4H-BaMnO₃
functional: spin-polarised G₀W₀@HSE06 (with PBEsol+U's spin-orbit coupling added)
splitting between majority- and minority-spin CBMs (HSE06-based G0W0, SOC included): 0.00 eV
QP band gap E_g (G0W0/HSE06, with SOC): 3.94 eV
offset of the lowest unoccupied d level above the conduction band edge from HSE06-based G₀W₀ including spin-orbit coupling: 0.00 eV

hollandite-type MnO₂
functional: spin-polarised G₀W₀@HSE06 (with PBEsol+U's spin-orbit coupling added)
splitting between majority- and minority-spin CBMs (HSE06-based G0W0, SOC included): 0.00 eV
QP band gap E_g (G0W0/HSE06, with SOC): 3.22 eV
offset of the lowest unoccupied d level above the conduction band edge from HSE06-based G₀W₀ including spin-orbit coupling: 0.00 eV